First-principles data

r²SCAN predicts that ZrAgAu (Imm2) has a σ_abs/V for a small spherical nanoparticle in water at λ = 400–700 nm of 16 μm²/μm³ and a σ_abs/V for a small spherical nanoparticle in water at λ = 700–1350 nm of 4.8 μm²/μm³.
r²SCAN gives YGaSn (P3m1) a σ_abs/V for a small spherical nanoparticle in water at λ = 400–700 nm of 10 μm²/μm³ and a σ_abs/V for a small spherical nanoparticle in water at λ = 700–1350 nm of 4.2 μm²/μm³.
r²SCAN predicts that Al6Cu6Hf (Immm, No. 71) has a σ_abs/V for a small spherical nanoparticle in water at λ = 400–700 nm of 14 μm²/μm³ and a σ_abs/V for a small spherical nanoparticle in water at λ = 700–1350 nm of 4.9 μm²/μm³.
r2SCAN+rVV10 gives Bi2RhLa (I4/mmm, No. 139) a σ_abs/V for a small spherical nanoparticle in water at λ = 400–700 nm of 19 μm²/μm³ and a σ_abs/V for a small spherical nanoparticle in water at λ = 700–1350 nm of 5.4 μm²/μm³.
r²SCAN gives InZnNb4C2 (P-6m2, No. 187) a σ_abs/V for a small spherical nanoparticle in water at λ = 400–700 nm of 12 μm²/μm³ and a σ_abs/V for a small spherical nanoparticle in water at λ = 700–1350 nm of 5.0 μm²/μm³.
r²SCAN predicts that Hf3CSb (Cmcm, No. 63) has a σ_abs/V for a small spherical nanoparticle in water at λ = 400–700 nm of 16 μm²/μm³ and a σ_abs/V for a small spherical nanoparticle in water at λ = 700–1350 nm of 5.6 μm²/μm³.
r²SCAN gives Zn2Cu4La3 (C2/m, No. 12) a σ_abs/V for a small spherical nanoparticle in water at λ = 400–700 nm of 30 μm²/μm³ and a σ_abs/V for a small spherical nanoparticle in water at λ = 700–1350 nm of 2.9 μm²/μm³.
r²SCAN gives Nb3VMo8 (Immm) a σ_abs/V for a small spherical nanoparticle in water at λ = 400–700 nm of 10 μm²/μm³ and a σ_abs/V for a small spherical nanoparticle in water at λ = 700–1350 nm of 3.8 μm²/μm³.
r²SCAN gives CuIr2MgSc4 (R-3m, No. 166) a σ_abs/V for a small spherical nanoparticle in water at λ = 400–700 nm of 16 μm²/μm³ and a σ_abs/V for a small spherical nanoparticle in water at λ = 700–1350 nm of 8.8 μm²/μm³.
r²SCAN gives GaPdZr2 (P4/mmm, No. 123) a σ_abs/V for a small spherical nanoparticle in water at λ = 400–700 nm of 22 μm²/μm³ and a σ_abs/V for a small spherical nanoparticle in water at λ = 700–1350 nm of 4.4 μm²/μm³.
r²SCAN gives TbB2C2 (P4/mbm, No. 127) a σ_abs/V for a small spherical nanoparticle in water at λ = 400–700 nm of 24 μm²/μm³ and a σ_abs/V for a small spherical nanoparticle in water at λ = 700–1350 nm of 15 μm²/μm³.
r²SCAN gives SrCaMg (I4mm) a σ_abs/V for a small spherical nanoparticle in water at λ = 400–700 nm of 54 μm²/μm³ and a σ_abs/V for a small spherical nanoparticle in water at λ = 700–1350 nm of 6.1 μm²/μm³.
r²SCAN gives MoRh6Zn5 (Cmmm) a σ_abs/V for a small spherical nanoparticle in water at λ = 400–700 nm of 10 μm²/μm³ and a σ_abs/V for a small spherical nanoparticle in water at λ = 700–1350 nm of 3.8 μm²/μm³.
r²SCAN gives LaAg3Ga2 (C2/m) a σ_abs/V for a small spherical nanoparticle in water at λ = 400–700 nm of 25 μm²/μm³ and a σ_abs/V for a small spherical nanoparticle in water at λ = 700–1350 nm of 5.1 μm²/μm³.
r²SCAN gives V2BaAs2 (I4/mmm, No. 139) a σ_abs/V for a small spherical nanoparticle in water at λ = 400–700 nm of 14 μm²/μm³ and a σ_abs/V for a small spherical nanoparticle in water at λ = 700–1350 nm of 8.7 μm²/μm³.
r²SCAN predicts that InGd3 (Pm-3m, No. 221) has a σ_abs/V for a small spherical nanoparticle in water at λ = 400–700 nm of 22 μm²/μm³ and a σ_abs/V for a small spherical nanoparticle in water at λ = 700–1350 nm of 4.9 μm²/μm³.
r²SCAN predicts that NiRhZnIn (Pmmm) has a σ_abs/V for a small spherical nanoparticle in water at λ = 400–700 nm of 24 μm²/μm³ and a σ_abs/V for a small spherical nanoparticle in water at λ = 700–1350 nm of 5.6 μm²/μm³.
r²SCAN predicts that FeLaGe3 (I4mm, No. 107) has a σ_abs/V for a small spherical nanoparticle in water at λ = 400–700 nm of 12 μm²/μm³ and a σ_abs/V for a small spherical nanoparticle in water at λ = 700–1350 nm of 4.1 μm²/μm³.
r²SCAN predicts that MoHf2B6 (P6/mmm, No. 191) has a σ_abs/V for a small spherical nanoparticle in water at λ = 400–700 nm of 17 μm²/μm³ and a σ_abs/V for a small spherical nanoparticle in water at λ = 700–1350 nm of 5.8 μm²/μm³.
r²SCAN gives ordered SrPt2Ge0.5Si1.5 (P-4m2, No. 115) a σ_abs/V for a small spherical nanoparticle in water at λ = 400–700 nm of 30 μm²/μm³ and a σ_abs/V for a small spherical nanoparticle in water at λ = 700–1350 nm of 4.5 μm²/μm³.
r²SCAN predicts that Sn2Pd9Sb (P4/mmm, No. 123) has a σ_abs/V for a small spherical nanoparticle in water at λ = 400–700 nm of 13 μm²/μm³ and a σ_abs/V for a small spherical nanoparticle in water at λ = 700–1350 nm of 2.6 μm²/μm³.
r²SCAN gives Zn8Cu4Hf (I4/mmm, No. 139) a σ_abs/V for a small spherical nanoparticle in water at λ = 400–700 nm of 18 μm²/μm³ and a σ_abs/V for a small spherical nanoparticle in water at λ = 700–1350 nm of 3.7 μm²/μm³.
r²SCAN predicts that AlY2Se (Cmcm, No. 63) has a σ_abs/V for a small spherical nanoparticle in water at λ = 400–700 nm of 26 μm²/μm³ and a σ_abs/V for a small spherical nanoparticle in water at λ = 700–1350 nm of 9.2 μm²/μm³.
r²SCAN predicts that Al3AuSc4 (P4/mmm, No. 123) has a σ_abs/V for a small spherical nanoparticle in water at λ = 400–700 nm of 17 μm²/μm³ and a σ_abs/V for a small spherical nanoparticle in water at λ = 700–1350 nm of 4.6 μm²/μm³.